DFT results

At the r2SCAN+rVV10 level, Tl2SeO4 (P-3m1) shows a density ρ of 7.21 g cm⁻³, a formation energy with respect to competing phases of 7 meV atom⁻¹ and a cohesion energy of 3.61 eV atom⁻¹. As measured, Tl2SeO4 (Pnma) has a density of 6.875 g/cm³.
According to an optimally tuned hybrid (PBE-based), vacancy-ordered double perovskite Cs₂HfBr₆ has a tuned fraction of short-range exact exchange of 45.2 % and a spread of the Wannier function used for tuning of 2.23 Å².